DFT results

| compound | case | functional | remark | result |
|---|---|---|---|---|
| amorphous SiO₂ with 4.1 OH per 100 Å² of surface | HfCl4 adsorbed on a full inhibitor layer of octylphosphonic acid (bound by OctPO3H2 + OH* → PC8H18O3* + H2O; 4.1 per nm²), less one molecule per cell,, supercell area of 1.45 nm² | transition-state theory on HSE06-D3(BJ)//r2SCAN+rVV10 | not checked against measurements; it binds more strongly between the inhibitors; one patch of a glass that a learned potential made; rates may be too high at low temperature; the reference layer relaxed to a lower form; the slab has a lower form; with estimated vibrations | Arrhenius activation energy of molecular desorption at 250 °C 0.63 eV; lg(k_des/s⁻¹), molecular desorption, T = 150 °C 8.9; lg(k_des/s⁻¹), molecular desorption, T = 250 °C 10.4; lg(k_des/s⁻¹), molecular desorption, T = 350 °C 11.3 |
| bare TiN(100) | bis(ethylcyclopentadienyl)ruthenium adsorbed on a full inhibitor layer of benzaldehyde (bound by benzaldehyde → benzaldehyde*; 2.2 per nm²), less one molecule per cell,, 1.78 nm² cell | transition-state theory on rev-vdW-DF2//r2SCAN+rVV10 | not checked against measurements; with estimated vibrations | Arrhenius activation energy of molecular desorption at 250 °C 1.25 eV; lg(k_des/s⁻¹), molecular desorption, T = 150 °C 3.3; lg(k_des/s⁻¹), molecular desorption, T = 250 °C 6.2; lg(k_des/s⁻¹), molecular desorption, T = 350 °C 8.1 |
| clean (110) surface of tungsten | Hf(NO3)4 adsorbed on a full inhibitor layer of aniline (bound by aniline → C6H6N* + ½ H2; 2.7 per nm²), supercell area of 1.48 nm² | transition-state theory on optB88-vdW//r2SCAN+rVV10 | not checked against measurements; the adsorbed precursor is ionized, so this holds only at about one per cell; with estimated vibrations | Arrhenius activation energy of molecular desorption at 250 °C 1.32 eV; lg(k_des/s⁻¹), molecular desorption, T = 150 °C 2.0; lg(k_des/s⁻¹), molecular desorption, T = 250 °C 5.0; lg(k_des/s⁻¹), molecular desorption, T = 350 °C 7.0 |
| bare amorphous HfO2 | tetrakis(dimethylamido)hafnium adsorbed on a full inhibitor layer of butanethiol (bound by BuSH → C4H9S* + H*; 0.8 per nm²), 1.19 nm² cell | transition-state theory on HSE06-D3(BJ)//r2SCAN+rVV10 | not checked against measurements; one patch of a glass that a learned potential made; with estimated vibrations | Arrhenius activation energy of molecular desorption at 250 °C 3.26 eV; lg(k_des/s⁻¹), molecular desorption, T = 150 °C -16.3; lg(k_des/s⁻¹), molecular desorption, T = 250 °C -8.8; lg(k_des/s⁻¹), molecular desorption, T = 350 °C -3.8 |
| clean (111) surface of copper | bis(acetylacetonato)dioxomolybdenum adsorbed, supercell area of 1.48 nm² | transition-state theory on r2SCAN+rVV10 | - | Arrhenius activation energy of molecular desorption at 250 °C 2.14 eV; log10 of the frequency factor for molecular desorption in s⁻¹ at 250 °C 19.2; lg(k_des/s⁻¹), molecular desorption, T = 150 °C -6.3; lg(k_des/s⁻¹), molecular desorption, T = 250 °C -1.4; lg(k_des/s⁻¹), molecular desorption, T = 350 °C 1.9; lg(k_des/s⁻¹), molecular desorption, T = 450 °C 4.2 |
| clean (0001) surface of ruthenium | bis(cyclopentadienyl)dimethylhafnium adsorbed on a full inhibitor layer of trimethoxy(propyl)silane (bound by Si(nPr)(OMe)3 → SiC6H15O3* + ½ H2; 1.9 per nm²), less one molecule per cell,, supercell area of 1.57 nm² | transition-state theory on r2SCAN+rVV10 | not checked against measurements; with estimated vibrations | Arrhenius activation energy of molecular desorption at 250 °C 1.81 eV; log10 of the frequency factor for molecular desorption in s⁻¹ at 250 °C 20.3; lg(k_des/s⁻¹), molecular desorption, T = 150 °C -1.2; lg(k_des/s⁻¹), molecular desorption, T = 250 °C 2.9; lg(k_des/s⁻¹), molecular desorption, T = 350 °C 5.7 |
| amorphous Si₃N₄, surface groups: 4.3 NH₂/nm² + 4.3 NH/nm² | bis(ethylcyclopentadienyl)ruthenium adsorbed on a full inhibitor layer of phenol (bound by phenol → C6H5O* + H*; 1.7 per nm²), supercell area of 1.16 nm² | transition-state theory on optB88-vdW//r2SCAN+rVV10 | not checked against measurements; one patch of a glass that a learned potential made; the slab has a lower form; with estimated vibrations | Arrhenius activation energy of molecular desorption at 250 °C 1.21 eV; lg(k_des/s⁻¹), molecular desorption, T = 150 °C 3.8; lg(k_des/s⁻¹), molecular desorption, T = 250 °C 6.6; lg(k_des/s⁻¹), molecular desorption, T = 350 °C 8.5 |
| amorphous Al₂O₃ with no terminating surface groups | tricarbonyl(trimethylenemethane)ruthenium adsorbed on a full inhibitor layer of aniline (bound by aniline → C6H6N* + H*; 2.7 per nm²), less one molecule per cell,, supercell area of 1.11 nm² | transition-state theory on HSE06-D3(BJ)//r2SCAN+rVV10 | not checked against measurements; one patch of a glass that a learned potential made; with estimated vibrations | Arrhenius activation energy of molecular desorption at 250 °C 0.97 eV; lg(k_des/s⁻¹), molecular desorption, T = 150 °C 6.0; lg(k_des/s⁻¹), molecular desorption, T = 250 °C 8.2; lg(k_des/s⁻¹), molecular desorption, T = 350 °C 9.7 |